formula & symmetry & case & method & result \\
\hline
rhombohedral Al1 In1 P1 Sb1 & R3m, No. 160 & -1.2% biaxial strain in the (0001) plane & PBEsol & lattice parameter a 4.163 angstrom; c-axis lattice parameter 21.24 angstrom; ρ 4.603 g/cc; mean nearest-neighbour distance 2.541 angstrom; shortest center-to-vertex distance in the In coordination polyhedron 2.543 angstrom; longest In bond length in the first coordination shell 2.710 angstrom \\
monoclinic lutetium scandium tantalum selenide (LuScTa$_2$Se$_8$) & Cm, No. 8 & +3% biaxial strain in the (010) plane & PBE & lattice parameter a 19.88 angstrom; b 4.931 angstrom; c-axis lattice parameter 7.059 angstrom; ρ 5.834 g/cc; mean nearest-neighbour distance 2.529 angstrom; shortest center-to-vertex distance in the Se coordination polyhedron 2.338 angstrom \\